First-principles data

At the r²SCAN+rVV10 level, CdTe in I4/m shows a hole effective mass in the ab plane of 2.0 mₑ and a m*h,∥c of 0.21 mₑ. Experimentally, CdTe (F-43m) has a hole mass of 0.72 m_e. Experimentally, CdTe (zincblende, F-43m) has a hole mass of 0.66 m_e (77 K).

At the r²SCAN+rVV10 level, HfS2Br2 in P-1 shows a m*h (21° off [1−11]) of 1.1 mₑ, a m* of holes at 17° from the a-axis of 2.1 mₑ and a m*h (9° off [1−1−1]) of 13 mₑ.

According to r²SCAN+rVV10, HgAuF5 in P-1 has a hole effective mass at 24° from the normal to the bc plane of 0.89 mₑ, a hole effective mass at 21° from the c* axis of 1.7 mₑ and a hole effective mass at 12° from the b axis of 3.5 mₑ.

At the r2SCAN meta-GGA level, MgPtPuO6 in P-31c shows a hole effective mass in the ab plane of 14 mₑ.

According to r²SCAN+U, Na2UMoO6 in P21/c has a hole effective mass along [010] of 0.73 mₑ, a m* of holes at 2° from the a-axis of 0.88 mₑ and a hole effective mass at 2° from the c* axis of 34 mₑ.

At the r2SCAN meta-GGA level, BaPdF5 in P-1 shows a m*h (4° off [101]) of 1.4 mₑ, a m* of holes at 23° from the a-axis of 11 mₑ and an effective hole mass at 7 degrees from the direction perpendicular to the a–c plane of 45 mₑ.

According to r²SCAN+U+rVV10, Cs2MnBr2Cl4 in I4/mmm has a hole effective mass in the ab plane of 2.4 mₑ and a m*h,∥c of 1.2 mₑ.

According to r²SCAN+rVV10, NH4VO2(SO4)·3H2O in P2_1 has a hole effective mass along [010] of 28 mₑ.

At the r²SCAN+rVV10 level, NaLa5Se8 in I-4 shows a hole effective mass in the ab plane of 0.82 mₑ and a m*h,∥c of 4.2 mₑ.

At the r²SCAN+U level, PbMn2SnO8 in Cmmm shows a hole effective mass along [010] of 1.8 mₑ, a m*h,∥c of 2.0 mₑ and an effective hole mass parallel to a of 2.0 mₑ.

At the r²SCAN+rVV10 level, Gd2H2BrCl3 in P3m1 shows a hole effective mass in the ab plane of 2.5 mₑ and a m*h,∥c of 4.3 mₑ.

At the r²SCAN+rVV10 level, C4H6O2N2 in P21/c shows a m*h (2° off [101]) of 0.90 mₑ, a hole effective mass along [010] of 1.9 mₑ and a m*h (14° off [10−1]) of 12 mₑ.